DFT results

DFT (LDA) run on ruthenium tetroxide (C2/c), +1.5% biaxial strain in the (100) plane (remark: doubtful) finished: reciprocal of the direction-averaged inverse hole effective mass = 1.949 m_0
DFT-PBEsol run on ZrSnSi2O8 (Immm), -1.5% biaxial strain in the (001) plane finished: reciprocal of the direction-averaged inverse hole effective mass = 1.540 m_0, strain energy Es = 11.35 meV per atom, mean in-plane stress (negative in compression) = -11.83 GPa
GFN1-xTB (tight binding) run on wurtzite Si0.5Ge0.5, +4.5% biaxial strain in the (0001) plane, other dimensions held finished: reciprocal of the direction-averaged inverse hole effective mass = 0.185 m_0, strain energy Es = 45.09 meV per atom, mean in-plane stress (negative in compression) = 5.904 GPa
DFT-PBE run on ordered In0.5Ga0.5S, isolated sheet (remark: doubtful) finished: reciprocal of the direction-averaged inverse hole effective mass = 3.989 m_0
DFT-PBEsol run on LiBSiSe4 (I-4) finished: reciprocal of the direction-averaged inverse hole effective mass = 0.541 m_0, VRH shear modulus G = 19.05 GPa, E_Hill = 49.04 GPa, second-order elastic constant C11 = 65.15 GPa, second-order elastic constant C12 = 13.54 GPa
DFT-PBEsol run on Hf1 O6 Si2 (C222), -2.4% biaxial strain in the (100) plane (remark: doubtful) finished: reciprocal of the direction-averaged inverse hole effective mass = 2.422 m_0
rev-vdW-DF2 run on Li2 Nb4 O11 (C2/m), at 3 GPa (remark: doubtful) finished: reciprocal of the direction-averaged inverse hole effective mass = 2.042 m_0
DFT-PBEsol run on In2AlPAs2 (Cm) finished: reciprocal of the direction-averaged inverse hole effective mass = 0.081 m_0
rev-vdW-DF2 run on As2 Ge2 Te5 (P-3m1), +3% uniaxial strain along [11-20] (remark: doubtful: the gap is so narrow that the bands may be inverted) finished: reciprocal of the direction-averaged inverse hole effective mass = 0.056 m_0
DFT-PBEsol run on TiNiSi (F-43m) finished: reciprocal of the direction-averaged inverse hole effective mass = 1.142 m_0, VRH shear modulus G = 101.0 GPa, E_Hill = 253.2 GPa, second-order elastic constant C11 = 290.6 GPa, second-order elastic constant C12 = 111.9 GPa
rVV10 run on Al1 B1 N2 (P-3m1) finished: reciprocal of the direction-averaged inverse hole effective mass = 2.489 m_0
DFT (LDA) run on Hf1 O8 Ti2 Zr1 (P2) finished: reciprocal of the direction-averaged inverse hole effective mass = 1.682 m_0
DFT-PBE run on Br3 Cl3 K2 Re1 (R3m) finished: reciprocal of the direction-averaged inverse hole effective mass = 1.946 m_0, largest local spin magnetic moment μ_spin = 2.203 μB
revTPSS run on O6 Pb1 Sr1 Ti2 (P4/mmm), at 20 GPa finished: reciprocal of the direction-averaged inverse hole effective mass = 0.454 m_0
DFT-PBEsol run on Al1 As1 B1 Sb1 (R3m) finished: reciprocal of the direction-averaged inverse hole effective mass = 0.213 m_0, VRH shear modulus G = 53.43 GPa, E_Hill = 131.9 GPa, second-order elastic constant C11 = 161.6 GPa, second-order elastic constant C12 = 42.00 GPa
DFT (LDA) run on InGaAl4As6 (C222) finished: reciprocal of the direction-averaged inverse hole effective mass = 0.169 m_0